First-principles data

According to r2SCAN+U, Cr<sub>8</sub>O<sub>11</sub> in P2 has a density of 5.10 g/cm³ and an energy above competing phases of 90 meV/atom.
According to r2SCAN+rVV10, Rb₂LiAsS₄ in I-42m has a calculated band gap of 2.54 eV.
According to r2SCAN, CuReN<sub>2</sub> in P6<sub>3</sub>/mmc has a density of 10.79 g/cm³ and a cohesive energy of 5.38 eV/atom.
At the HSE06 level, Hf(SeO<sub>3</sub>)<sub>2</sub> (hafnium selenite) in P2<sub>1</sub>/c shows a calculated band gap of 5.69 eV.
According to r2SCAN+rVV10, BeNiI in P4/nmm has a density of 5.10 g/cm³, a cohesive energy of 3.22 eV/atom and a states at Fermi level of 0.54 per eV per atom.
According to PBE, Mo<sub>4</sub>CoB<sub>3</sub> in I4/mcm has a bulk modulus of 302 GPa.
At the r2SCAN+rVV10 level, Rb<sub>2</sub>MnI<sub>6</sub> in I4/m shows a density of 4.73 g/cm³, an energy above competing phases of 35 meV/atom, a cohesive energy of 2.56 eV/atom and a states at Fermi level of 0.24 per eV per atom.
According to r2SCAN, TiH (titanium monohydride) in P-42m has an energy of formation of -0.39 eV per atom.
At the r2SCAN level, Mg5Ni2O8 in Immm shows a density of 4.24 g/cm³, an energy above competing phases of 0 meV/atom and a cohesive energy of 5.07 eV/atom.
According to PBE, TmAu<sub>3</sub> in Pmma has a bulk modulus of 111 GPa.
According to DD-r2SCANH, BePO<sub>2</sub>F<sub>3</sub> in Ima2 has a calculated band gap of 12.40 eV.
According to r2SCAN, PrNiO3 in Pnma has an energy of formation of -2.43 eV per atom.
At the r2SCAN level, ScAlN2 in R-3m shows a volume of 11.3 Å³ per atom.
At the r2SCAN+U level, BaNi<sub>4</sub>O<sub>8</sub> in P-3m1 shows a volume of 13.2 Å³ per atom.
At the r2SCAN level, MoAl<sub>5</sub>B<sub>2</sub>C<sub>2</sub> in P3m1 shows a net moment of 0.00 μB per atom.
According to r2SCAN+U, NaCrTi<sub>2</sub>O<sub>6</sub> in Cm has a largest atomic moment of 2.40 μB, a magnetisation of 0.27 T and a lead of parallel spins over the best other order of 0.0 meV per magnetic atom.
According to HSE06, Cs<sub>2</sub>HBr in P4/mmm has a calculated band gap of 4.06 eV.
At the r2SCAN level, Ag<sub>2</sub>VO<sub>4</sub> in Imma shows a largest atomic moment of 0.40 μB, a magnetisation of 0.00 T and a lead of parallel spins over the best other order of -16 meV per magnetic atom.
At the HSE06 level, Li<sub>7</sub>B<sub>4</sub>AsO<sub>12</sub> in P2 shows a calculated least direct gap of 4.51 eV.
According to r2SCAN, Cr<sub>3</sub>ZrS<sub>6</sub> in C2/m has a volume of 18.8 Å³ per atom.
At the r2SCAN level, anti-Ruddlesden-Popper Na<sub>4</sub>OI<sub>2</sub> shows an energy of formation of -1.46 eV per atom.
According to r2SCAN, LiNiFeV<sub>2</sub>O<sub>8</sub> in P-1 (element: Li) has a calculated band gap with all the Li removed of 0.60 eV.
According to r2SCAN, Cr<sub>7</sub>B<sub>10</sub> in Cmmm has a bulk modulus of 228 GPa.
At the PBE level, SrPtSn in Pnma shows a calculated band gap of 0.00 eV.
At the HSE06 level, RbCaYF<sub>6</sub> in F-43m shows a calculated band gap of 8.99 eV.
According to r2SCAN, Fe<sub>8</sub>N<sub>7</sub> in R-3m (species: N2) has an energy to give off N2 of 0.48 eV per molecule and a mass that the first step gives off as N2 of 15.4 %.
At the PBE level, TiOSe in Pmmn shows an energy of formation of -2.00 eV per atom.
At the r2SCAN level, Ba<sub>4</sub>CaCu<sub>2</sub>O<sub>6</sub>(CO<sub>3</sub>) in Amm2 shows a net moment of 0.00 μB per atom.
At the HSE06 level, BaIn<sub>2</sub>Te<sub>4</sub> in I422 shows a calculated least direct gap of 1.92 eV.
At the r2SCAN+U level, K<sub>2</sub>TiIrO<sub>6</sub> in Fm-3m shows a density of 5.83 g/cm³ and a states at Fermi level of 0.115 per eV per atom.
At the r2SCAN level, CeNi<sub>2</sub>Ge<sub>2</sub> in I4/mmm shows an energy of formation of -0.69 eV per atom.
According to PBEsol, on the structure from r2SCAN+U, of the electrons alone, HgCr<sub>2</sub>O<sub>7</sub> in R-3c has a refractive index in PBEsol of 2.025 and a birefringence in PBEsol of 0.154.